| Compound | Space group | Theory | Remark | Result |
|---|---|---|---|---|
| tetragonal Rb2SnBrCl5 | I4mm, tetragonal | r²SCAN+rVV10 | - | mean energy of the filled bromine 4p states measured from the valence band edge -1.01 eV; electron occupation of the 3p subshell per chlorine atom 5.5; mean energy of the filled chlorine 3p states measured from the valence band edge -1.55 eV |
| orthorhombic K4Sb3 | Cmcm, orthorhombic | r²SCAN+rVV10 | - | imaginary part of the interband dielectric function at 0.5 eV 0.70; imaginary part of the interband dielectric function at 0.75 eV 1.6; imaginary part of the interband dielectric function at 1 eV 5.9; imaginary part of the interband dielectric function at 1.25 eV 2.4; imaginary part of the interband dielectric function at 1.5 eV 0.75; imaginary part of the interband dielectric function at 2 eV 5.2 |
| Pt2Mo-type MoNi2 | Immm | r2SCAN | - | mean imaginary dielectric constant ε₂ due to interband transitions at wavelengths of 800 to 2500 nm 44 |
| rhombohedral Zn3Al2SeS5 | R3, rhombohedral | HSE06 | - | computed energy gap 3.4 eV |
| monoclinic Ba2CuP2 | C2/m, monoclinic | r²SCAN+rVV10 | - | Ba 5d contribution to N(EF) in states per eV per Ba atom 0.026; Cu 3d contribution to N(EF) in states per eV per Cu atom 0.012; P 3p contribution to N(EF) in states per eV per P atom 0.021 |
| cubic Zr4Fe2N | Fd-3m, cubic | r2SCAN | metallic, and in good metals electrons carry most of the heat | Pugh's ductility index (B/G) 1.94; longitudinal acoustic velocity 5.67 km/s; shear wave velocity 3.13 km/s; average sound velocity 3.49 km/s; TD 409 K; glass limit of κ_lat 1.0 W/(m·K) |
| TiRuC | P-62m | r2SCAN | - | imaginary part of the interband dielectric function at 3 eV 28; imaginary part of the interband dielectric function at 5 eV 13 |
| triclinic C18H12N4 | P-1, triclinic | r²SCAN+rVV10 shifted to the HSE06 gap | - | n(589 nm) at 53° from c 1.56; index of refraction at 589 nm along a principal axis tilted 41° from b 2.07; refractive index at 589 nm in a direction 31° from the a axis 4.49 |
| tetragonal TiNi5Al4 | P4/mmm, tetragonal | r2SCAN | - | largest sphere-integrated spin magnetic moment 0.45 Bohr magnetons |
| tetragonal La2Ni5C3 | P4/mbm, tetragonal | r2SCAN | metallic, and in good metals electrons carry most of the heat | Pugh's ductility index (B/G) 2.83; longitudinal acoustic velocity 5.50 km/s; shear wave velocity 2.70 km/s; average sound velocity 3.03 km/s; TD 376 K; glass limit of κ_lat 1.1 W/(m·K) |
| tetragonal BaNi2Bi2 | I4/mmm, tetragonal | r2SCAN | - | D_calc 8.99 g/cm^3 |
| tetragonal YMnB | P4/nmm, tetragonal | r²SCAN+rVV10 | - | mean Y Bader volume 21.8 Å^3; mean Mn Bader volume 10.9 Å^3; mean B Bader volume 16.9 Å^3 |
| monoclinic Ba3Ag2P4 | C2/m, monoclinic | r²SCAN+rVV10 | - | mean imaginary dielectric constant ε₂ due to interband transitions at wavelengths of 800 to 2500 nm 11 |
| monoclinic TlCuZn2Br6 | C2/c, monoclinic | r²SCAN+rVV10 | - | mean energy of the filled zinc 3d states measured from the valence band edge -7.10 eV; electron occupation of the 4p subshell per bromine atom 5.6; mean energy of the filled bromine 4p states measured from the valence band edge -3.17 eV |
| CsHgRhCl6 | P312 | r²SCAN+rVV10 | - | electron effective mass m* 7.70 m_0 |
| Cu2CrTi3(PO4)6 | P1 | r²SCAN+U | - | Cu 3d contribution to N(EF) in states per eV per Cu atom 4.22; Cr 3d contribution to N(EF) in states per eV per Cr atom 0.047; Ti 3d contribution to N(EF) in states per eV per Ti atom 0.039; P 3p contribution to N(EF) in states per eV per P atom 0.012; O 2p contribution to N(EF) in states per eV per O atom 0.065 |